We ran transition-state theory with Eckart tunneling on PBE0-D3(BJ)//ωB97X-D3(BJ) on the protonolysis reaction BBr2F(g) + HF(g) → BBrF2(g) + HBr(g) (remark: the same calculation in ωB97M-V missed its lab check on rates) and found that its log10 of the rate constant in cm³ molecule⁻¹ s⁻¹ (100 °C, high-pressure limit) is -18.5, its log10 of the rate constant in cm³ molecule⁻¹ s⁻¹ (200 °C, high-pressure limit) is -17.4, its log10 of the rate constant in cm³ molecule⁻¹ s⁻¹ (300 °C, high-pressure limit) is -16.6 and its log10 of the rate constant in cm³ molecule⁻¹ s⁻¹ (400 °C, high-pressure limit) is -16.0.

When the gas-phase reaction Hf(CH3O)(MeCp)2(CH3) + HOSiH2OSiH2OH → Hf(OSiH2OSiH2OH)(CH3O)(MeCp)(CH3) + MeCpH (path: direct proton transfer from the second OH; second reactant: a molecular model of a pair of neighbouring silanols; surface modeled: silica; MeCpH: 1-methylcyclopentadiene) is calculated with transition-state theory with Eckart tunneling on PBE0-D3(BJ)//ωB97X-D3(BJ) (remark: not checked against measurements; part of the path wasn't followed, so the barrier may be higher), the log10 of the rate constant in cm³ molecule⁻¹ s⁻¹ (100 °C, high-pressure limit) is -19.7, the log10 of the rate constant in cm³ molecule⁻¹ s⁻¹ (200 °C, high-pressure limit) is -19.3, the log10 of the rate constant in cm³ molecule⁻¹ s⁻¹ (300 °C, high-pressure limit) is -19.0 and the log10 of the rate constant in cm³ molecule⁻¹ s⁻¹ (400 °C, high-pressure limit) is -18.7.

We ran transition-state theory with Eckart tunneling on PBE0-D3(BJ)//ωB97X-D3(BJ) on the protonolysis reaction Al(C2H5)(NH2)2(g) + NH3(g) → Al(NH2)3(g) + C2H6(g) (remark: the same calculation in ωB97M-V missed its lab check on rates) and found that its log10 of the rate constant in cm³ molecule⁻¹ s⁻¹ (100 °C, high-pressure limit) is -17.5, its log10 of the rate constant in cm³ molecule⁻¹ s⁻¹ (200 °C, high-pressure limit) is -16.7, its log10 of the rate constant in cm³ molecule⁻¹ s⁻¹ (300 °C, high-pressure limit) is -16.0 and its log10 of the rate constant in cm³ molecule⁻¹ s⁻¹ (400 °C, high-pressure limit) is -15.5.

We ran transition-state theory with Eckart tunneling on r2SCAN-D4//ωB97X-D3(BJ) on the abstraction reaction Nb(CH3)3Cl2 + Cl → Nb(CH2)(CH3)2Cl2 + HCl in the gas phase (remark: not checked against measurements) and found that its log10 of the rate constant in cm³ molecule⁻¹ s⁻¹ (100 °C, high-pressure limit) is -9.4, its log10 of the rate constant in cm³ molecule⁻¹ s⁻¹ (200 °C, high-pressure limit) is -9.3, its log10 of the rate constant in cm³ molecule⁻¹ s⁻¹ (300 °C, high-pressure limit) is -9.3 and its log10 of the rate constant in cm³ molecule⁻¹ s⁻¹ (400 °C, high-pressure limit) is -9.3.

When the protonolysis reaction BClI2(g) + HI(g) → BI3(g) + HCl(g) is calculated with transition-state theory with Eckart tunneling on ωB97M-V//ωB97X-D3(BJ) (remark: this method missed its lab check on rates), the log10 of the rate constant in cm³ molecule⁻¹ s⁻¹ (100 °C, high-pressure limit) is -28.4, the log10 of the rate constant in cm³ molecule⁻¹ s⁻¹ (200 °C, high-pressure limit) is -25.3, the log10 of the rate constant in cm³ molecule⁻¹ s⁻¹ (300 °C, high-pressure limit) is -23.2 and the log10 of the rate constant in cm³ molecule⁻¹ s⁻¹ (400 °C, high-pressure limit) is -21.7.

When the gas-phase formation of SiF(CH3)3 and Al(CH3)2F from SiF2(CH3)2 and Al(CH3)3 via ligand exchange is calculated with transition-state theory with Eckart tunneling on r2SCAN-D4//ωB97X-D3(BJ) (remark: not checked against measurements), the log10 of the rate constant in cm³ molecule⁻¹ s⁻¹ (100 °C, high-pressure limit) is -23.0, the log10 of the rate constant in cm³ molecule⁻¹ s⁻¹ (200 °C, high-pressure limit) is -21.4, the log10 of the rate constant in cm³ molecule⁻¹ s⁻¹ (300 °C, high-pressure limit) is -20.3 and the log10 of the rate constant in cm³ molecule⁻¹ s⁻¹ (400 °C, high-pressure limit) is -19.5.

When gas-phase MoO2I2 + (CH3)3CNH2 ⟶ MoO2((CH3)3CNH)I + HI is calculated with transition-state theory with Eckart tunneling on ωB97M-V//ωB97X-D3(BJ) (remark: this method missed its lab check on rates), the log10 of the rate constant in cm³ molecule⁻¹ s⁻¹ (100 °C, high-pressure limit) is -20.8, the log10 of the rate constant in cm³ molecule⁻¹ s⁻¹ (200 °C, high-pressure limit) is -19.7, the log10 of the rate constant in cm³ molecule⁻¹ s⁻¹ (300 °C, high-pressure limit) is -19.0 and the log10 of the rate constant in cm³ molecule⁻¹ s⁻¹ (400 °C, high-pressure limit) is -18.5.

We ran transition-state theory with Eckart tunneling on r2SCAN-D4//ωB97X-D3(BJ) on the gas-phase protolysis SiH2I2 + (CH3)2NNH2 → SiH2INHN(CH3)2 + HI (remark: the same calculation in ωB97M-V missed its lab check on rates) and found that its log10 of the rate constant in cm³ molecule⁻¹ s⁻¹ (100 °C, high-pressure limit) is -14.9, its log10 of the rate constant in cm³ molecule⁻¹ s⁻¹ (200 °C, high-pressure limit) is -14.9, its log10 of the rate constant in cm³ molecule⁻¹ s⁻¹ (300 °C, high-pressure limit) is -14.9 and its log10 of the rate constant in cm³ molecule⁻¹ s⁻¹ (400 °C, high-pressure limit) is -14.9.

We ran transition-state theory with Eckart tunneling on r2SCAN-D4//ωB97X-D3(BJ) on the gas-phase protolysis Ti(N(CH3)2)2Cl2 + HI → Ti(N(CH3)2)Cl2I + HN(CH3)2 (remark: the same calculation in ωB97M-V missed its lab check on rates; overstated, as the saddle lies below the reactants) and found that its log10 of the rate constant in cm³ molecule⁻¹ s⁻¹ (100 °C, high-pressure limit) is -10.3, its log10 of the rate constant in cm³ molecule⁻¹ s⁻¹ (200 °C, high-pressure limit) is -10.9, its log10 of the rate constant in cm³ molecule⁻¹ s⁻¹ (300 °C, high-pressure limit) is -11.3 and its log10 of the rate constant in cm³ molecule⁻¹ s⁻¹ (400 °C, high-pressure limit) is -11.6.

We ran transition-state theory with Eckart tunneling on r2SCAN-D4//ωB97X-D3(BJ) on the oxidative addition reaction MoBr4 + CH3OH → MoH(CH3O)Br4 in the gas phase (remark: the same calculation in ωB97M-V missed its lab check on rates; spin-contaminated; needs a change of spin, so may be far slower; may be far slower at low pressure) and found that its log10 of the rate constant in cm³ molecule⁻¹ s⁻¹ (100 °C, singlet path, high-pressure limit) is -35.8, its log10 of the rate constant in cm³ molecule⁻¹ s⁻¹ (200 °C, singlet path, high-pressure limit) is -31.2, its log10 of the rate constant in cm³ molecule⁻¹ s⁻¹ (300 °C, singlet path, high-pressure limit) is -28.2 and its log10 of the rate constant in cm³ molecule⁻¹ s⁻¹ (400 °C, singlet path, high-pressure limit) is -25.9.

When the protonolysis reaction HfCl3F(g) + HF(g) → HfCl2F2(g) + HCl(g) is calculated with transition-state theory with Eckart tunneling on CCSD(T)//ωB97X-D3(BJ) (remark: the same calculation in ωB97M-V missed its lab check on rates; its basis overbinds saddles with such heavy atoms, so the barrier is probably too low), the log10 of the rate constant in cm³ molecule⁻¹ s⁻¹ (100 °C, high-pressure limit) is -13.2, the log10 of the rate constant in cm³ molecule⁻¹ s⁻¹ (200 °C, high-pressure limit) is -13.2, the log10 of the rate constant in cm³ molecule⁻¹ s⁻¹ (300 °C, high-pressure limit) is -13.1 and the log10 of the rate constant in cm³ molecule⁻¹ s⁻¹ (400 °C, high-pressure limit) is -13.0.

When the protonolysis reaction TiCl2F2(g) + HF(g) → TiClF3(g) + HCl(g) is calculated with transition-state theory with Eckart tunneling on PBE0-D3(BJ)//ωB97X-D3(BJ) (remark: the same calculation in ωB97M-V missed its lab check on rates), the log10 of the rate constant in cm³ molecule⁻¹ s⁻¹ (100 °C, high-pressure limit) is -16.4, the log10 of the rate constant in cm³ molecule⁻¹ s⁻¹ (200 °C, high-pressure limit) is -15.7, the log10 of the rate constant in cm³ molecule⁻¹ s⁻¹ (300 °C, high-pressure limit) is -15.2 and the log10 of the rate constant in cm³ molecule⁻¹ s⁻¹ (400 °C, high-pressure limit) is -14.9.

When the gas-phase protolysis SnH3Cl + H2 → SnH4 + HCl is calculated with transition-state theory with Eckart tunneling on r2SCAN-D4//ωB97X-D3(BJ) (remark: the same calculation in ωB97M-V missed its lab check on rates), the log10 of the rate constant in cm³ molecule⁻¹ s⁻¹ (100 °C, high-pressure limit) is -35.9, the log10 of the rate constant in cm³ molecule⁻¹ s⁻¹ (200 °C, high-pressure limit) is -30.7, the log10 of the rate constant in cm³ molecule⁻¹ s⁻¹ (300 °C, high-pressure limit) is -27.3 and the log10 of the rate constant in cm³ molecule⁻¹ s⁻¹ (400 °C, high-pressure limit) is -24.9.

We ran transition-state theory with Eckart tunneling on PW6B95-D3(BJ)//ωB97X-D3(BJ) on the gas-phase protolysis Pt(CH3)(cod)(OH) + H2O → Pt(cod)(OH)2 + CH4 (cod: 1,5-cyclooctadiene) (remark: the same calculation in ωB97M-V missed its lab check on rates) and found that its log10 of the rate constant in cm³ molecule⁻¹ s⁻¹ (100 °C, high-pressure limit) is -37.1, its log10 of the rate constant in cm³ molecule⁻¹ s⁻¹ (200 °C, high-pressure limit) is -32.3, its log10 of the rate constant in cm³ molecule⁻¹ s⁻¹ (300 °C, high-pressure limit) is -29.1 and its log10 of the rate constant in cm³ molecule⁻¹ s⁻¹ (400 °C, high-pressure limit) is -26.8.

When the gas-phase protolysis Ti(OH)2F2 + H2O → Ti(OH)3F + HF is calculated with transition-state theory with Eckart tunneling on ωB97M-V//ωB97X-D3(BJ) (remark: this method missed its lab check on rates), the log10 of the rate constant in cm³ molecule⁻¹ s⁻¹ (100 °C, high-pressure limit) is -19.5, the log10 of the rate constant in cm³ molecule⁻¹ s⁻¹ (200 °C, high-pressure limit) is -18.4, the log10 of the rate constant in cm³ molecule⁻¹ s⁻¹ (300 °C, high-pressure limit) is -17.7 and the log10 of the rate constant in cm³ molecule⁻¹ s⁻¹ (400 °C, high-pressure limit) is -17.1.

When the AlF2 + GeH3F abstraction channel of the gas-phase AlF3 + GeH3 reaction is calculated with transition-state theory with Eckart tunneling on ωB97M-V//ωB97X-D3(BJ) (remark: in ωB97M-V at 300 °C it's limited by the products' separation, so only an upper bound), the log10 of the rate constant in cm³ molecule⁻¹ s⁻¹ (100 °C, high-pressure limit) is -25.6, the log10 of the rate constant in cm³ molecule⁻¹ s⁻¹ (200 °C, high-pressure limit) is -22.1, the log10 of the rate constant in cm³ molecule⁻¹ s⁻¹ (300 °C, high-pressure limit) is -19.8 and the log10 of the rate constant in cm³ molecule⁻¹ s⁻¹ (400 °C, high-pressure limit) is -18.5.

When the gas-phase formation of SiH2Cl2 and SiH3Cl from SiHCl3 and SiH4 via ligand exchange is calculated with transition-state theory with Eckart tunneling on CCSD(T)//ωB97X-D3(BJ) (remark: not checked against measurements), the log10 of the rate constant in cm³ molecule⁻¹ s⁻¹ (100 °C, high-pressure limit) is -41.1, the log10 of the rate constant in cm³ molecule⁻¹ s⁻¹ (200 °C, high-pressure limit) is -35.1, the log10 of the rate constant in cm³ molecule⁻¹ s⁻¹ (300 °C, high-pressure limit) is -31.1 and the log10 of the rate constant in cm³ molecule⁻¹ s⁻¹ (400 °C, high-pressure limit) is -28.3.

We ran transition-state theory with Eckart tunneling on PBE0-D3(BJ)//ωB97X-D3(BJ) on the protonolysis reaction In(CH3)2F(g) + HF(g) → In(CH3)F2(g) + CH4(g) (remark: the same calculation in ωB97M-V missed its lab check on rates) and found that its log10 of the rate constant in cm³ molecule⁻¹ s⁻¹ (100 °C, high-pressure limit) is -16.5, its log10 of the rate constant in cm³ molecule⁻¹ s⁻¹ (200 °C, high-pressure limit) is -15.7, its log10 of the rate constant in cm³ molecule⁻¹ s⁻¹ (300 °C, high-pressure limit) is -15.2 and its log10 of the rate constant in cm³ molecule⁻¹ s⁻¹ (400 °C, high-pressure limit) is -14.8.

When the gas-phase protolysis MoHCp(CO)3 + HCOOH → MoH(HCOO)(CO)3 + CpH is calculated with transition-state theory with Eckart tunneling on ωB97M-V//ωB97X-D3(BJ) (remark: this method missed its lab check on rates), the log10 of the rate constant in cm³ molecule⁻¹ s⁻¹ (100 °C, high-pressure limit) is -39.6, the log10 of the rate constant in cm³ molecule⁻¹ s⁻¹ (200 °C, high-pressure limit) is -34.5, the log10 of the rate constant in cm³ molecule⁻¹ s⁻¹ (300 °C, high-pressure limit) is -31.1 and the log10 of the rate constant in cm³ molecule⁻¹ s⁻¹ (400 °C, high-pressure limit) is -28.6.

We ran transition-state theory with Eckart tunneling on PBE0-D3(BJ)//ωB97X-D3(BJ) on the protonolysis reaction GeH4(g) + (CH3)2NNH2(g) → GeH3NHN(CH3)2(g) + H2(g) (remark: the same calculation in ωB97M-V missed its lab check on rates) and found that its log10 of the rate constant in cm³ molecule⁻¹ s⁻¹ (100 °C, high-pressure limit) is -39.6, its log10 of the rate constant in cm³ molecule⁻¹ s⁻¹ (200 °C, high-pressure limit) is -34.2, its log10 of the rate constant in cm³ molecule⁻¹ s⁻¹ (300 °C, high-pressure limit) is -30.5 and its log10 of the rate constant in cm³ molecule⁻¹ s⁻¹ (400 °C, high-pressure limit) is -27.9.

We ran transition-state theory with Eckart tunneling on PW6B95-D3(BJ)//ωB97X-D3(BJ) on the gas-phase silylation NbBr5 + SiH2Cl2 → Nb(SiHCl2)Br4 + HBr (remark: not checked against measurements) and found that its log10 of the rate constant in cm³ molecule⁻¹ s⁻¹ (100 °C, high-pressure limit) is -30.8, its log10 of the rate constant in cm³ molecule⁻¹ s⁻¹ (200 °C, high-pressure limit) is -27.5, its log10 of the rate constant in cm³ molecule⁻¹ s⁻¹ (300 °C, high-pressure limit) is -25.3 and its log10 of the rate constant in cm³ molecule⁻¹ s⁻¹ (400 °C, high-pressure limit) is -23.7.

We ran transition-state theory with Eckart tunneling on CCSD(T)//ωB97X-D3(BJ) on the gas-phase protolysis Ti(NH2)I3 + NH3 → Ti(NH2)2I2 + HI (remark: the same calculation in ωB97M-V missed its lab check on rates; its basis overbinds saddles with such heavy atoms, so the barrier is probably too low) and found that its log10 of the rate constant in cm³ molecule⁻¹ s⁻¹ (100 °C, high-pressure limit) is -21.9, its log10 of the rate constant in cm³ molecule⁻¹ s⁻¹ (200 °C, high-pressure limit) is -20.1, its log10 of the rate constant in cm³ molecule⁻¹ s⁻¹ (300 °C, high-pressure limit) is -19.0 and its log10 of the rate constant in cm³ molecule⁻¹ s⁻¹ (400 °C, high-pressure limit) is -18.1.

We ran transition-state theory with Eckart tunneling on r2SCAN-D4//ωB97X-D3(BJ) on the gas-phase formation of NiH(CH2CHCH2) and GeH3CH2CHCH2 from Ni(CH2CHCH2)2 and GeH4 via ligand exchange (remark: not checked against measurements) and found that its log10 of the rate constant in cm³ molecule⁻¹ s⁻¹ (100 °C, high-pressure limit) is -30.6, its log10 of the rate constant in cm³ molecule⁻¹ s⁻¹ (200 °C, high-pressure limit) is -25.4, its log10 of the rate constant in cm³ molecule⁻¹ s⁻¹ (300 °C, high-pressure limit) is -22.0 and its log10 of the rate constant in cm³ molecule⁻¹ s⁻¹ (400 °C, high-pressure limit) is -19.7.

We ran transition-state theory with Eckart tunneling on PBE0-D3(BJ)//ωB97X-D3(BJ) on the gas-phase silylation reaction Pt(CH3)2(CO)2 + Si2H6 → Pt(SiH3)(CH3)(CO)2 + SiH3CH3 (remark: not checked against measurements; a far lower saddle may exist) and found that its log10 of the rate constant in cm³ molecule⁻¹ s⁻¹ (100 °C, high-pressure limit) is -28.3, its log10 of the rate constant in cm³ molecule⁻¹ s⁻¹ (200 °C, high-pressure limit) is -25.5, its log10 of the rate constant in cm³ molecule⁻¹ s⁻¹ (300 °C, high-pressure limit) is -23.7 and its log10 of the rate constant in cm³ molecule⁻¹ s⁻¹ (400 °C, high-pressure limit) is -22.4.